PBE run on BST50 (BaSrTi2O6) (Amm2), (001) plane strained biaxially by -1.5% finished: longest Ba bond length in the first coordination shell = 3.027 Å, ε⊥ (normal to the (001) plane) = 5.099 %
r2SCAN run on Ba3Ti2SnO9 (Cmmm), +1.2% uniaxial strain along [100] finished: longest Ba bond length in the first coordination shell = 2.897 Å, mean lateral strain ε_lat = -0.267 %
PBEsol run on barium hydride (BaH2) (Pnma), uniaxial [100] strain of -1.2% finished: longest Ba bond length in the first coordination shell = 2.933 Å, mean lateral strain ε_lat = 0.269 %
PBE run on orthorhombic BTO, uniaxial [010] strain of +2% finished: longest Ba bond length in the first coordination shell = 3.123 Å, mean lateral strain ε_lat = -0.121 %
r2SCAN run on BaCoF4 (Cmc21), +0.5% biaxial strain in the (001) plane finished: longest Ba bond length in the first coordination shell = 2.818 Å, ε⊥ (normal to the (001) plane) = -0.591 %
r2SCAN run on Ba2O9SrTi3 (Cmmm) finished: longest Ba bond length in the first coordination shell = 2.857 Å